DFT results

1. RbV5S8 [Cm], at 600 K: r²SCAN median heat-carrier MFP 18 nm, median group velocity of heat-carrying phonons 2.9 km/s, median lifetime of the phonons responsible for heat conduction 5.6 ps